With r²SCAN, we obtain for AlCr₆Sn in R3̄ a magnitude of e²qQ/h at the Al site of 5.58 MHz, a position of the highest-frequency peak in the aluminum NQR spectrum of 1.67 MHz, an electric field gradient V_zz at Sn of 6.59 ×10²¹ V/m² and a Sn quadrupolar asymmetry parameter η_Q of 0.00.
With r²SCAN, we obtain for InMg₃Sc₄ in R3̄m a real part of the relative permittivity at 633 nm of -3.7 and a dielectric loss factor ε″ at 633 nm wavelength of 17.
With r²SCAN+rVV10, we obtain for C₅H₁₆N₂O₁₁S₂U in P1̄ a distance to the convex hull of 111 meV atom⁻¹, a cohesive energy of the solid of 4.46 eV/atom, a mass per unit volume of 2.99 g/cc and a heat of formation with spin-orbit effects included of -0.974 eV/atom.
Calculations on F₆MgMnSn in P312 with r²SCAN+U yield a cell volume per atom of 14.3 Å³/atom.
With HSE06, we obtain for C₄H₃Cl₄O₄Rb in P1̄ a calculated band gap of 5.71 eV.
Calculations on In9SnTe6 in I4/m with r²SCAN+rVV10 yield a mean Bader atomic volume of indium of 26.1 Å³, a mean Bader atomic volume of tin of 23.5 Å³ and a mean Bader atomic volume of tellurium of 36.9 Å³.
Calculations on FeTi2O2(PO4)2 in P21/c with r²SCAN+U yield a spin splitting between the valence band edges of 1.10 eV and a CBM offset between the two spin channels of 0.01 eV.
Calculations on Al₂PdTi in P4/mmm with r²SCAN yield a formation energy from the elements of -0.69 eV/atom.